First-principles data

PBEsol on r2SCAN geometries gives Re on Ni's site in amorphous Ni60Nb40 (mean over sites) (remark: not checked against measurements; a learned potential made the glass; only 2 sites gave a value) an E$_{sub}$ (vs. bulk Re and bulk Ni) of 0.85 eV.

ωB97M-V/SMD//B3LYP-D4 predicts that the breaking of the Si-N bond of the SiN_x model cluster Si(NHSiH$_3$)(OH)$_2$-NHSiH$_3$ by the H$_3$PO$_4$/H$_3$O⁺ pair in water (associative route in 1 M pre-associated etchant with 3 extra explicit solvent waters) (remark: this method missed its lab check) has an electronic energy of the reactant complex relative to the isolated reactants of -58.2 kJ/mol, a ΔE‡_el (separated reactants → TS1, Si-O bond formation) of -62.3 kJ/mol, an electronic energy change from the separated reactants to the first intermediate (adduct) of -97.8 kJ/mol, an electronic energy change on forming the second intermediate (an adduct) from the isolated reactants of -89.3 kJ/mol, a second-step (Si–N bond scission) transition-state electronic energy relative to the reactants at infinite separation of -71.3 kJ/mol and an E$_{el}$(product complex) − E$_{el}$(separated reactants) of -117.7 kJ/mol.

PBEsol ΔSCF on r2SCAN+rVV10 geometries gives an O atom (bonded to O and Si of the surface) of adsorbed atomic O on F-terminated amorphous SiO$_2$ (4.1 F nm⁻²) (coverage = 0.69/nm2) (remark: not checked against measurements; one small patch, and a learned potential made the glass; the surface is metastable, as it has a lower form; a bond of the surface opens; less sure, as electrons probably drifted into a level that the hole pulls down) an oxygen 1s core-electron binding energy shift (ΔCEBE) from O bonded to 2 H in gaseous H$_2$O of -0.21 eV.

r2SCAN + one-dimensional multiphonon theory with HSE06 coupling predicts that a rhodium atom occupying an indium lattice site in cubic In$_2$O$_3$ (6-fold O-coordinated In site, mean distance 2.18 Å, total magnetic moment 2 μB for q = +2 and 1 μB for q = +1) (remark: the carrier changes its orbital on the way; the host also self-traps holes; the repulsion is overstated; such values missed their lab check badly, and real capture can be far faster) has a direct NMP hole capture cross section, 300 K, charge state +1 of 1e-22 cm².

HSE06 gives an extra carbon atom in an interstitial position near the Al$_2$O$_3$/SiC(0001) boundary (4H polytype) (4.4 Å deep in a-Al$_2$O$_3$ on C-face 4H-SiC (000$\bar{1}$), interface 2, bonded to 1 Al and 2 O in charge state +2, to 3 Al and 1 O in charge state -2) (remark: one site in one model; includes a wider rearrangement of the stack; not converged with the cell's size; this method missed its lab check) an effective Hubbard correlation energy U of the defect at charge +1 of -1.11 eV and an effective Hubbard correlation energy U of the defect at charge 0 of 0.90 eV.

r2SCAN on r2SCAN+rVV10 geometries predicts that a Co atom (in C11H10Co2O5; bonded to 5 C and Co, and to Ti of the surface) of the adsorbed product of the step CCTBA → CO* + C11H10Co2O5* (CCTBA dissociates at its Co-C bond) on clean (100) surface of TiN (coverage = 0.86/nm2) (remark: the product may have lower forms) has an atoms-in-molecules (AIM) charge on Co in the ground state of 0.45 e, a QTAIM charge of Co in the presence of the core hole, including the hole's charge of 0.33 e and a core-hole-induced increase in the adsorbate's Bader electron count (overestimates CT) of 0.66.

HSE06 predicts that W on Ga's site with added H near the interface of amorphous Al2O3 on β-Ga2O3(-201) (site 2.3 Å deep in the β-Ga$_2$O$_3$ layer from interface 1) (remark: one site in one model; the passivant doesn't stay bonded at the defect; its depth differs with its charge; this method missed its lab check) has an A$_{iso}$(183W) of the atom with the highest spin population, q = +2 of -128.4 MHz.

r2SCAN+rVV10 predicts that an isolated Ge adatom on Ni(111) (remark: this method missed its lab check on barriers) has a lowest hopping diffusion barrier of 0.113 eV.